Calculated properties

When GeSi4C5 [I-4m2] (+2.4% uniaxial strain along [110]) is calculated with LDA (remark: doubtful), the conduction-band effective mass is 0.29 m₀.

When SnNiCu2 [Pmmn, #59] is calculated with PBEsol, the mean density of states in a window of roughly ±0.2 eV centred on E_F is 0.404 states/eV per atom.